Calculated properties

EV93 gives carbon dioxide (CO₂) (Pbcn, #60) (at 6 GPa) (remark: doubtful) a hole mass (harmonic mean over directions) of 2.240 m_e.